First-principles data

| Crystal | Case | Theory | Remark | Result |
|---|---|---|---|---|
| fluorinated m-HfO2(001) with 7.6 bridging F/nm² | Hf atom (bonded to 4 N, and to O and F of the surface) of intact adsorbed Hf(NMe2)4, adsorbed at a surface density of 0.95 × 10¹⁴ per cm² | r2SCAN ΔSCF on r2SCAN+rVV10 geometries | not checked against measurements; one of several forms of this termination; the surface is metastable, as it has a lower form; less sure for a transition metal in a compound | Hf 4f7/2 binding energy shift relative to Hf bonded to 4 N in gas-phase Hf(NMe2)4 1.39 eV; initial-state Hf 4f7/2 binding-energy shift with respect to Hf bonded to 4 N in the gas-phase Hf(NMe2)4 molecule 2.27 eV; final-state part of the Hf 4f7/2 CLS vs. Hf bonded to 4 N in gas-phase TDMAH -0.88 eV |
| Pt(111) (clean surface) | Hf atom (bonded to 4 Cl, and to 2 Pt of the surface) of intact adsorbed HfCl4, adsorbed at a surface density of 0.94 × 10¹⁴ per cm² | r2SCAN ΔSCF on r2SCAN+rVV10 geometries | not checked against measurements; less sure for a transition metal in a compound | shift in Hf 4f7/2 core ionisation energy (binding energy plus adsorbate-free surface work function) relative to hafnium attached to 4 Cl in HfCl4 gas -2.66 eV; Hf 4f7/2 binding-energy shift excluding final-state relaxation, with the pre-adsorption surface work function added (reference: Hf bonded to 4 Cl in gas-phase HfCl4) -0.02 eV; final-state (FS) term of the Hf 4f7/2 CLS (ref. Hf bound to 4 Cl in HfCl4 gas, adsorbate-free surface WF added) -2.64 eV |
| ZrO2(001) (monoclinic, hydroxylated, bridging OH at 7.5 nm⁻²) | Hf atom (in C6H18HfN3; bonded to 3 N, and to 3 O of the surface) of the adsorbed product of the step O-H* + Hf(NMe2)4 → O-Hf(NMe2)3* + HNMe2, adsorbed at a surface density of 0.93 × 10¹⁴ per cm² | r2SCAN ΔSCF on r2SCAN+rVV10 geometries | not checked against measurements; the product may have lower forms; less sure for a transition metal in a compound | Hf 4f7/2 binding energy shift relative to Hf bonded to 4 N in gas-phase Hf(NMe2)4 0.22 eV; initial-state Hf 4f7/2 binding-energy shift with respect to Hf bonded to 4 N in the gas-phase Hf(NMe2)4 molecule 1.12 eV; final-state part of the Hf 4f7/2 CLS vs. Hf bonded to 4 N in gas-phase TDMAH -0.90 eV |
| bare (010) β-Ga2O3 | Hf atom (in C6H18HfN3; bonded to 3 N, and to 2 O of the surface) of the adsorbed product of the step Hf(NMe2)4 → Hf(NMe2)3* + NMe2*, adsorbed at a surface density of 0.73 × 10¹⁴ per cm² | HSE06 ΔSCF on r2SCAN+rVV10 geometries | not checked against measurements; the surface is metastable, as it has a lower form; the product may have lower forms; less sure for a transition metal in a compound | Hf 4f7/2 binding energy shift relative to Hf bonded to 4 N in gas-phase Hf(NMe2)4 1.74 eV |
| clean AlN(10-10) surface | Hf atom (in C9H17HfN2; bonded to 2 N and 5 C, and to 2 N of the surface) of reacted HfCp(NMe2)3 (split into C9H17HfN2 (on Al and N) and C2H6N (on Al)), adsorbed at a surface density of 0.59 × 10¹⁴ per cm² | r2SCAN ΔSCF on r2SCAN+rVV10 geometries | not checked against measurements; other products may be lower; less sure, as electrons probably drifted into a level that the hole pulls down; less sure for a transition metal in a compound | Hf 4f7/2 binding energy shift with respect to Hf coordinated by 3 N and 5 C in gas-phase CpHf(NMe2)3 1.19 eV; final-state (screening) part of the Hf 4f7/2 shift (relative to Hf bonded to 3 N and 5 C in gaseous HfCp(NMe2)3) -1.17 eV |
| α-Al2O3 (0001) (hydroxylated, bridging OH: 15.3 nm⁻²) | Hf atom (in Cl2Hf; bonded to 2 Cl, and to 3 O of the surface) of the adsorbed product of the step O-H* + O-HfCl3* → (O)2HfCl2* + HCl (earlier: HfCl4 binds at O-H and loses Cl as HCl), adsorbed at a surface density of 0.73 × 10¹⁴ per cm² | HSE06 ΔSCF on r2SCAN+rVV10 geometries | not checked against measurements; the product may have lower forms; less sure for a transition metal in a compound | Hf 4f7/2 XPS peak shift in binding energy, referenced to Hf with 4 bonded Cl neighbours in HfCl4 vapour -3.59 eV |
| clean 4H-SiC (11-20) | Hf atom (bonded to 4 Cl, and to C of the surface) of intact adsorbed HfCl4, adsorbed at a surface density of 0.93 × 10¹⁴ per cm² | HSE06 ΔSCF on r2SCAN+rVV10 geometries | not checked against measurements; less sure, as electrons probably drifted into a level that the hole pulls down; less sure for a transition metal in a compound | Hf 4f7/2 XPS peak shift in binding energy, referenced to Hf with 4 bonded Cl neighbours in HfCl4 vapour -1.63 eV |
| pristine Si0.5Ge0.5(100) with buckled dimers in a p(2×2) arrangement | Hf atom (bonded to 4 N, and to 2 Ge of the surface) of intact adsorbed Hf(NMe2)4, adsorbed at a surface density of 0.82 × 10¹⁴ per cm² | HSE06 ΔSCF on r2SCAN+rVV10 geometries | not checked against measurements; one random arrangement of the alloy; a bond of the surface opens; less sure, as electrons probably drifted into a level that the hole pulls down; less sure for a transition metal in a compound | Hf 4f7/2 binding energy shift relative to Hf bonded to 4 N in gas-phase Hf(NMe2)4 0.62 eV |